evGW0@r2SCAN run on ScAl4P3Se3 [No. 25] finished: computed minimum direct band gap = 1.863 eV
DFT (LDA) run on LuPd4In [No. 216], on the lattice of LuCu4In finished: density of electronic states g(E) within roughly 0.2 eV on either side of the Fermi level = 0.479 states/eV per atom
HISS+SOC run on In4As2NP [No. 8], +2% uniaxial strain along [001] finished: total energy per atom referenced to zero strain = 2.932 meV/atom, uniaxial tensile stress (negative in compression) = 1.949 GPa
HISS+SOC run on AuGeAs2 [No. 12], at 20 GPa (remark: doubtful) finished: average band velocity magnitude at E_F = 10.72 10⁵ m/s
DFT-r2SCAN run on K2BaMnBr6 [No. 164] finished: computed band gap = 3.0 eV
r2SCAN+D3(BJ)-ATM run on Fr2YInI6 [No. 225] finished: electron effective mass = 0.58 mₑ
optB88-vdW run on Ti3WCo2 [No. 123] finished: V/N = 14 Å³/atom
vdW-DF3-opt1 run on Ta3WMo2 [No. 123] finished: computed band gap = 0.0 eV